DFT results

Formula & Symmetry & Theory & E$_{form}$ [eV/atom] \\
\hline
tetragonal Sc$_5$Co$_4$Cu & #123 & r2SCAN meta-GGA & -0.29 \\
tetragonal La$_2$SnO & #129 & r²SCAN+rVV10 & -2.12 \\
orthorhombic BiSc$_2$NpO$_8$ & #65 & r2SCAN meta-GGA & -2.84 \\
tetragonal Sr$_2$Pt$_3$GeSi$_4$ & #115 & r2SCAN meta-GGA & -0.81 \\